Simulation summary

r2SCAN run on Zn15PdO12S4 in P1, no. 1 (remark: the magnetic order is undecided) finished: maximum local moment m_max = 1.00 Bohr magnetons, saturation magnetisation μ_0M_s = 0.05 T
PET-MAD run on TiTaSb in I4/mmm, (001) surface finished: adsorption energy of intact CO from a machine-learned potential, with geometries optimized by the same potential = -1.28 eV
r2SCAN run on LaBr2F in Pnma, no. 62 finished: ΔEf = -2.99 eV per atom
r²SCAN+rVV10 run on Na5TlF8 in Immm finished: shear modulus of elasticity = 20 GPa, elastic modulus (E) = 49 GPa